formula, space group, system, functional, atomic volume [Å³ per atom]
Ta3CN2, Amm2, -, r²SCAN, 11.6
Zr3IrCuNiAl3, P-6, -, WC, 16.3
Ca2GeTe2F2, P-4m2, -, r²SCAN, 23.5
GeSc2STe3, R3m, ε_biax = +0.5% in the (0001) plane, r2SCAN+rVV10, 26.3
Ge2BiSbSe5, R3m, -, vdW-DF3-opt1, 25.5
B3PAsSb, Cm, -, PET-OMAD-S (machine-learned potential), 14.1
ZrTiC, P-62m, -, PBEsol, 13.0
Ti2SiGe, Pm, -, r²SCAN, 15.3
BaTiP2, C2/m, -, HSEsol+SOC, 21.9
Cu2CdSiS2Te2, C2, uniaxial [001] strain of -1%, r²SCAN, 23.2
Ba3Mg2As4, C2/m, -, PBEsol, 28.7
ordered In0.25Al0.75P, P3m1, -, WC, 21.6